Computed values

Within B1WC, NbTaSc2O8 (Immm, orthorhombic) (remark: doubtful: it includes the strain energy of another functional's geometry) is found to have an energy of mixing from ScTaO4 and ScNbO4 in the Cmmm structure of 0.161 meV/atom.